Computed values

* LiVSe2 (P-3m1): r²SCAN+rVV10 volume 18.3 Å³/atom
* Na3Tm5Ag2Te10 (C2/m): PBEsol energy to lift an f electron into the empty bands, in the Hubbard-I limit 5.9 eV
* Cs4BiCl (P4/mmm): HSE06 computed band gap 0.39 eV
* Eu2ZnH4Cl2 (C2): r2SCAN net moment 1.56 μB/atom
* TlSrPbTaO6 (R3): DD-r²SCANH with spin-orbit coupling excess of the least direct gap over the band gap by DD-r2SCANH 0.29 eV
* LiMnCrO4 (Imma): PBE net moment 0.00 μB/atom
* ThUF9 (P422): r²SCAN+U density 7.70 g/cm³, energy above competing phases 61 meV/atom
* KFeO2 (Cmcm): r²SCAN+U density 3.55 g/cm³, energy above competing phases 9 meV/atom
* Zn2NI (Pnma): r2SCAN energy of formation -0.34 eV/atom
* Na2Si5B50O18 (P1): r²SCAN+rVV10 volume 8.6 Å³/atom
* ThNBr (P4/nmm), no spin: r²SCAN+rVV10 volume 21.2 Å³/atom
* Pt2MnAl (I4/mmm): PBE energy of formation -0.69 eV/atom